Computed values

Within r²SCAN, NbHfSr2O6 [P21/c] is found to have an energy above competing phases of 40 meV/atom and a states at Fermi level of 0.20 per eV per atom.
Co4Mn4BP3 [Pmn21] was studied in r²SCAN, where its magnetic moment equals 1.2 μB per atom.
Within r²SCAN, HoAsSe [Pnma] (remark: 4f moments left out) is found to have a magnetic moment of 0.0 μB per atom.
Within GGA-PBE, MnLaSi [P4/nmm] is found to have a magnetic moment of 0.6 μB per atom. In the lab, it shows a saturation moment per atom of 0.08 μB (PbFCl type).
Within r²SCAN+rVV10, Ag3Pt [R-3m] is found to have a density of 13.26 g/cm³, a cohesive energy of 3.95 eV/atom and a states at Fermi level of 0.322 per eV per atom.
Ba5Ta4S15 [P63/mmc] was studied in HSEsol, where its calculated band gap equals 0.7 eV.
La2CCl2 [P-3m1] was studied in r²SCAN+rVV10, where its volume equals 26 Å³ per atom.
Within GGA-PBE, LiRuF6 [R-3] is found to have a largest atomic moment of 1.55 μB, a magnetisation of 0.00 T and a lead of parallel spins over the best other order of -6 meV per magnetic atom.
Within r²SCAN, Au2LaCaGe2 [P-6m2] is found to have a calculated band gap of 0.0 eV.
LiLaCdAs2 [P-3m1] was studied in r²SCAN, where its formation energy equals -1.1 eV per atom.
Within GGA-PBE, AlScBe2O5 [Cc] is found to have a density of 3.42 g/cm³, an energy above competing phases of 133 meV/atom and a cohesive energy of 6.31 eV/atom.
BeRu2V [Fm-3m] was studied in r²SCAN, where its density equals 8.98 g/cm³, its cohesive energy equals 5.67 eV/atom and its states at Fermi level equals 0.77 per eV per atom.